Calculated properties

According to r²SCAN, V3SiC (Pnma, #62) has a maximum ρλ over the transport axes of 28.8 ×10⁻¹⁶ Ω m².